DFT results

Sn2TeSe (space group Pmc21); r2SCAN+rVV10; elastic constant (C11): 69.5 GPa; elastic constant (C12): 29.6 GPa; elastic constant (C13): 8.6 GPa; elastic constant (C22): 33.9 GPa; elastic constant (C23): 13.5 GPa; elastic constant (C33): 55.4 GPa
Hf4ZnC2Bi (space group P-6m2, No. 187); r2SCAN; volume: 17.2 Å³/atom